Simulation summary

H-decorated O vacancy near the interface of amorphous HfO2 on amorphous In2O3, depth in a-HfO2 = 1.0 Å, relative to interface 1 | HISS (remark: one site in one model; a lower structure may be missing; the passivant doesn't stay bonded at the defect; a nearby site is lower; a lower state of another sort isn't counted; its depth differs with its charge; not checked against measurements) | DFT reaction energy of passivation against H2 molecules, EF at mid-gap in amorphous In2O3 (negative values exothermic): -2.25 eV
am-InGaZnO4, In atom (bonded to 5 O; 2.85 Å from the defect) at an O vacancy holding one H (charge +1; as H on metal; the missing O was bonded to 2 Ga and 1 Zn; nearest metals Ga at 1.8 Å, Zn at 2.0 Å, Ga at 2.8 Å, In at 2.9 Å and In at 3.4 Å) | r2SCAN (remark: such values missed their lab check, which had only other elements; a learned potential made the glass; includes a lasting rearrangement of the glass) | C_Q(¹¹⁵In): -231 MHz | quadrupolar asymmetry: 0.33
bixbyite In2O3, In vacancy, In site, CN = 6 (O), d_avg = 2.19 Å, M = 2 μB (q = +1), 1 μB (q = 0) | HSE06 (remark: the same atoms are lower as another defect; such values missed their lab check) | E(q = +1, Req of q = 0) − E(q = +1, Req of q = +1): 0.81 eV | Huang–Rhys factor on the q = +1 potential energy surface, starting from the q = 0 structure: 25 | effective harmonic phonon energy of the q = +1 potential energy curve in the +1/0 configuration coordinate diagram: 27 meV | E(q = 0, Req of q = +1) − E(q = 0, Req of q = 0): 1.10 eV | Huang–Rhys factor on the q = 0 potential energy surface, starting from the q = +1 structure: 32 | effective harmonic phonon energy of the q = 0 potential energy curve in the +1/0 configuration coordinate diagram: 31 meV
monoclinic (P21/c) Hf0.25Zr0.75O2 with Ge on 3.12% of the cation sites, stress-free, one quasi-random Zr24Hf7GeO64 cell | LDA | direction-averaged clamped-strain static permittivity: 19.0 | smallest principal value of εr^S (static): 15.7 | intermediate principal static κ at fixed strain: 19.6 | largest principal static relative permittivity ε^S: 21.7
rutile TiO2 [P42/mnm], Al on Ti's site, charge 0, spin 1/2, about C1 symmetry, nucleus: Ti with 6 O at 1.84 to 2.17 Å, 2.17 Å from the atom with the most spin | HSE06 | ⁴⁷Ti principal hyperfine coupling constant (smallest in magnitude): 2.37 MHz | principal value of A(⁴⁷Ti) with the second-largest magnitude: 2.70 MHz | largest-magnitude principal value of the ⁴⁷Ti hyperfine tensor: 2.97 MHz | core-polarization contribution to the ⁴⁷Ti isotropic hyperfine coupling: -0.90 MHz
2×1-reconstructed Si(001), otherwise H-terminated, reaction AsH2C(CH3)3(g) → AsHC(CH3)3* + H* (dissociative adsorption) at the two atoms of one dimer (bare Si and bare Si), in-plane supercell area 2.36 nm² | HSE06-D3(BJ)//r2SCAN+rVV10 with a ωB97M-V cluster correction (remark: not checked against measurements) | binding energy before reaction (negative if bound): -1.35 eV | ΔE_rxn from the separated reactants to the product: -2.84 eV
MeCHO adsorbed on amorphous SiO2 with 4.1 OH per nm², coverage 0.69 per nm², reacted: its O on 1 Si, 1 of its C on 1 O, inserted into a surface bond, and in the surface 1 Si-O bond opened | r2SCAN+rVV10 (remark: this method missed its lab check; one small patch, and a learned potential made the glass; the surface is metastable, as it has a lower form; other products may be lower) | reactive adsorption energy relative to the gas-phase molecule (negative = exothermic): -1.59 eV
single Mo adatom on the Cu_0.75Pd_0.25 top layer of Cu(100) | PBEsol (remark: the same calculation in r2SCAN+rVV10 missed its lab check on metal adatoms; the added element's arrangement is assumed) | adatom binding energy relative to the free atom (negative = bound): -3.282 eV